| crystal | case | functional | remark | isotropic ¹⁷O hyperfine coupling a [MHz] | axial ¹⁷O hyperfine coupling b (A∥ = a + 2b) [MHz] | quadrupole coupling eQVzz/h of ¹⁷O [MHz] | net spin on the atom (in its Voronoi cell) [electrons] |
|---|---|---|---|---|---|---|---|
| monoclinic HfO2 | H_i-S_O, charge 0, spin 1/2, on the O site with 3 Hf at a mean 2.08 Å, about C1 symmetry, nucleus: O with 4 Hf at 2.14 to 2.28 Å, 4.58 Å from the atom with the most spin | DD-PBE0 on HSE06 geometries | this charge is never the stable one | -12.7 | -2.22 | -0.88 | 0.020 |